Simulation summary

Calculations on a slab model of the antipolar orthorhombic Pbca HfO2 (001) surface (free-standing, 6 cation layers) (Miller indices referred to the 10.0 × 5.2 × 5.0 Å cell, unpassivated, 1 La_Hf + 1 H_i per 52 Å² surface cell, dopants in the outermost cation layer) with LDA on r²SCAN+rVV10 geometries (remark: not checked against measurements) yield an E_sol vs. La2O3 (hexagonal, consumed), H2O (consumed) and HfO2 (monoclinic, released) of -2.381 eV per La and a dopant-induced shift in the vacuum-level step ΔE_vac (dopant side minus far side) of -1.32 eV.